DFT results

DFT (PBE) predicts that a (11-20)-oriented R8 Ge surface (R-3) (12.5 Å film with H-terminated surfaces) has an E_surf with the bulk solid and H₂ molecules as reference states of 0.475 J/m2.